First-principles data

[MACE-MPA-0 (machine-learned potential)] ScTiCoZn in P4mm: lowest ω_opt(Γ) (< 0 if imaginary) = 109.0 1/cm
[SevenNet-0 (machine-learned potential)] ZrNb2Al4 in I4/mmm: lowest ω_opt(Γ) (< 0 if imaginary) = 33.01 1/cm
[MACE-MPA-0 (machine-learned potential)] ZnCuHf₂O₆ in R3: lowest ω_opt(Γ) (< 0 if imaginary) = 96.96 1/cm
[SevenNet-0 (machine-learned potential)] BaAuAgGe2 in I-4m2: lowest ω_opt(Γ) (< 0 if imaginary) = -27.01 1/cm
[DFT-HSE06] CaZnGa₃ in I4̄m2: lowest ω_opt(Γ) (< 0 if imaginary) = 67.58 1/cm
[DFT-HSE06] Ta₂W₂Ir in I4/mmm: lowest ω_opt(Γ) (< 0 if imaginary) = 99.01 1/cm
[PET-OMat-S (machine-learned potential)] Ta₂Co₃Ir in R3̄m: lowest ω_opt(Γ) (< 0 if imaginary) = -74.80 1/cm
[MACE-MPA-0 (machine-learned potential)] HfPdAg in I4mm: lowest ω_opt(Γ) (< 0 if imaginary) = 116.7 1/cm
[r2SCAN+D3(BJ)] C10H10Fe in P21/c, at 3 GPa: lowest ω_opt(Γ) (< 0 if imaginary) = 64.65 1/cm
[Stillinger-Weber (force field)] Cd₃Zn₂S₂Te₃ in Imm2: lowest ω_opt(Γ) (< 0 if imaginary) = 36.44 1/cm
[PET-OMat-S (machine-learned potential)] Ba₅Se₄Te in I4/m: lowest ω_opt(Γ) (< 0 if imaginary) = 52.15 1/cm
[DFT-PBEsol] TiRhCoTl in F4̄3m: lowest ω_opt(Γ) (< 0 if imaginary) = 165.3 1/cm